binary-encounter-Bethe (BEB) theory on Hartree-Fock orbitals with an ωB97M-V threshold run on gaseous Mg(iPr)2, name: diisopropylmagnesium (remark: not checked against measurements) finished: Maxwellian-averaged ionization rate coefficient at an electron temperature of 2 eV = 9.5e-16 m³/s, Maxwellian-averaged ionization rate coefficient at an electron temperature of 3 eV = 5.8e-15 m³/s, Maxwellian-averaged ionization rate coefficient at an electron temperature of 5 eV = 3.2e-14 m³/s, Maxwellian-averaged ionization rate coefficient at an electron temperature of 10 eV = 1.5e-13 m³/s
binary-encounter-Bethe (BEB) theory on G0W0 levels//ωB97X-D3(BJ) run on gaseous Zn(NMe2), name: (dimethylamido)zinc (remark: not checked against measurements) finished: Maxwellian-averaged ionization rate coefficient at an electron temperature of 2 eV = 7.3e-16 m³/s, Maxwellian-averaged ionization rate coefficient at an electron temperature of 3 eV = 4.1e-15 m³/s, Maxwellian-averaged ionization rate coefficient at an electron temperature of 5 eV = 2e-14 m³/s, Maxwellian-averaged ionization rate coefficient at an electron temperature of 10 eV = 9e-14 m³/s
binary-encounter-Bethe (BEB) theory on G0W0 levels//ωB97X-D3(BJ) run on gaseous Ga(allyl)3, name: tris(allyl)gallium (remark: not checked against measurements) finished: Maxwellian-averaged ionization rate coefficient at an electron temperature of 2 eV = 1e-15 m³/s, Maxwellian-averaged ionization rate coefficient at an electron temperature of 3 eV = 7.1e-15 m³/s, Maxwellian-averaged ionization rate coefficient at an electron temperature of 5 eV = 4.2e-14 m³/s, Maxwellian-averaged ionization rate coefficient at an electron temperature of 10 eV = 2e-13 m³/s
binary-encounter-Bethe (BEB) theory on G0W0 levels//ωB97X-D3(BJ) run on gaseous C2F5CN, name: pentafluoropropionitrile (remark: not checked against measurements) finished: Maxwellian-averaged ionization rate coefficient at an electron temperature of 2 eV = 2.7e-17 m³/s, Maxwellian-averaged ionization rate coefficient at an electron temperature of 3 eV = 4.5e-16 m³/s, Maxwellian-averaged ionization rate coefficient at an electron temperature of 5 eV = 5.3e-15 m³/s, Maxwellian-averaged ionization rate coefficient at an electron temperature of 10 eV = 4.4e-14 m³/s
binary-encounter-Bethe (BEB) theory on G0W0 levels//ωB97X-D3(BJ) run on gaseous TiCl(NH3), name: amminechlorotitanium (remark: not checked against measurements; a ground state's spin is unsure) finished: Maxwellian-averaged ionization rate coefficient at an electron temperature of 2 eV = 2e-15 m³/s, Maxwellian-averaged ionization rate coefficient at an electron temperature of 3 eV = 8.7e-15 m³/s, Maxwellian-averaged ionization rate coefficient at an electron temperature of 5 eV = 3.4e-14 m³/s, Maxwellian-averaged ionization rate coefficient at an electron temperature of 10 eV = 1.2e-13 m³/s
binary-encounter-Bethe (BEB) theory on G0W0 levels//ωB97X-D3(BJ) run on gaseous YCl3(CO), name: carbonyltrichloroyttrium (remark: not checked against measurements) finished: Maxwellian-averaged ionization rate coefficient at an electron temperature of 2 eV = 3.5e-16 m³/s, Maxwellian-averaged ionization rate coefficient at an electron temperature of 3 eV = 3.4e-15 m³/s, Maxwellian-averaged ionization rate coefficient at an electron temperature of 5 eV = 2.4e-14 m³/s, Maxwellian-averaged ionization rate coefficient at an electron temperature of 10 eV = 1.2e-13 m³/s
binary-encounter-Bethe (BEB) theory on G0W0 levels//ωB97X-D3(BJ) run on gaseous GeMe2(NH2)2, name: diaminodimethylgermane (remark: not checked against measurements) finished: Maxwellian-averaged ionization rate coefficient at an electron temperature of 2 eV = 4.1e-16 m³/s, Maxwellian-averaged ionization rate coefficient at an electron temperature of 3 eV = 3.3e-15 m³/s, Maxwellian-averaged ionization rate coefficient at an electron temperature of 5 eV = 2.1e-14 m³/s, Maxwellian-averaged ionization rate coefficient at an electron temperature of 10 eV = 1.1e-13 m³/s
binary-encounter-Bethe (BEB) theory on G0W0 levels//ωB97X-D3(BJ) run on gaseous SiH2(NH2)2, name: diaminosilane (remark: not checked against measurements) finished: Maxwellian-averaged ionization rate coefficient at an electron temperature of 2 eV = 2.5e-16 m³/s, Maxwellian-averaged ionization rate coefficient at an electron temperature of 3 eV = 2e-15 m³/s, Maxwellian-averaged ionization rate coefficient at an electron temperature of 5 eV = 1.3e-14 m³/s, Maxwellian-averaged ionization rate coefficient at an electron temperature of 10 eV = 6.8e-14 m³/s
binary-encounter-Bethe (BEB) theory on G0W0 levels//ωB97X-D3(BJ) run on gaseous CH2=NH, name: methanimine (remark: not checked against measurements) finished: Maxwellian-averaged ionization rate coefficient at an electron temperature of 2 eV = 7.9e-17 m³/s, Maxwellian-averaged ionization rate coefficient at an electron temperature of 3 eV = 7.5e-16 m³/s, Maxwellian-averaged ionization rate coefficient at an electron temperature of 5 eV = 5.4e-15 m³/s, Maxwellian-averaged ionization rate coefficient at an electron temperature of 10 eV = 3.1e-14 m³/s
binary-encounter-Bethe (BEB) theory on G0W0 levels//ωB97X-D3(BJ) run on gaseous TaCl4(OCH2CF3), name: tetrachloro(2,2,2-trifluoroethoxo)tantalum (remark: not checked against measurements) finished: Maxwellian-averaged ionization rate coefficient at an electron temperature of 2 eV = 3.3e-16 m³/s, Maxwellian-averaged ionization rate coefficient at an electron temperature of 3 eV = 3.5e-15 m³/s, Maxwellian-averaged ionization rate coefficient at an electron temperature of 5 eV = 2.7e-14 m³/s, Maxwellian-averaged ionization rate coefficient at an electron temperature of 10 eV = 1.6e-13 m³/s
binary-encounter-Bethe (BEB) theory on G0W0 levels//ωB97X-D3(BJ) run on gaseous N2F4, name: tetrafluorohydrazine (remark: not checked against measurements) finished: Maxwellian-averaged ionization rate coefficient at an electron temperature of 2 eV = 2.1e-17 m³/s, Maxwellian-averaged ionization rate coefficient at an electron temperature of 3 eV = 3.3e-16 m³/s, Maxwellian-averaged ionization rate coefficient at an electron temperature of 5 eV = 3.7e-15 m³/s, Maxwellian-averaged ionization rate coefficient at an electron temperature of 10 eV = 3e-14 m³/s
binary-encounter-Bethe (BEB) theory on G0W0 levels//ωB97X-D3(BJ) run on gaseous GeCl4(py), name: tetrachloro(pyridine)germanium (remark: not checked against measurements) finished: Maxwellian-averaged ionization rate coefficient at an electron temperature of 2 eV = 6.2e-16 m³/s, Maxwellian-averaged ionization rate coefficient at an electron temperature of 3 eV = 5.7e-15 m³/s, Maxwellian-averaged ionization rate coefficient at an electron temperature of 5 eV = 4e-14 m³/s, Maxwellian-averaged ionization rate coefficient at an electron temperature of 10 eV = 2.1e-13 m³/s